## MnHfSi (Pnma), (101) face
r²SCAN results
remark: on (101), with the saddle 0.58 eV below the gas
DFT-r2SCAN reaction barrier for NH3 dissociation starting from the free molecule and clean surface: 0.00 eV

## SnNiLu (Pnma), (101) face
r²SCAN results
remark: on (101), with the saddle 0.61 eV below the gas
DFT-r2SCAN reaction barrier for NH3 dissociation starting from the free molecule and clean surface: 0.00 eV

## Ti5HfC4N2 (P3m1), (01-14) face
r²SCAN results
remark: on the first side of (01−14), with the saddle 0.23 eV below the gas
DFT-r2SCAN reaction barrier for NH3 dissociation starting from the free molecule and clean surface: 0.00 eV

## TaHf3C4 (Pm-3m), (100) face
r²SCAN results
remark: on the HfC side of (100), N next to Hf, H to C and Hf
DFT-r2SCAN reaction barrier for NH3 dissociation starting from the free molecule and clean surface: 0.00 eV
DFT-r2SCAN reaction barrier for NH3 dissociation from the adsorbed molecular precursor: 0.85 eV
DFT-r2SCAN transition-state energy for bond cleavage in NH3: 0 eV